First-principles data

| Compound | Space group | Method | Result |
|---|---|---|---|
| calcium tin niobium oxide CaSnNb2O8 | I-4m2 | MACE-MPA-0 (machine-learned potential) | ΔE_f -2.43 eV per atom |
| vanadium telluride VTe3 | P21/m | rev-vdW-DF2 | ⟨d⟩ from the V site to its 7 NNs 2.752 Å |